Simulation summary

monoclinic C$_{14}$H$_{10}$O$_{6}$U [C2/m]; r2SCAN+rVV10 (remark: without LO-TO splitting); highest optical phonon frequency at Γ: 3208 cm-1
hexagonal Ca$_{2}$Ni$_{12}$P$_{7}$ [P$\bar{6}$]; DFT (r2SCAN); plasma energy ħω_p: 2.5 eV; Fermi velocity v$_{F}$ (rms): 0.21 ×10⁶ m/s; Allen–Dynes logarithmically averaged phonon energy: 17 meV; λ-weighted rms phonon frequency √⟨ω²⟩: 24 meV; electron-phonon coupling constant λ times mean square phonon energy: 280 meV²; median phonon energy weighted by α²F(ω)/ω: 17 meV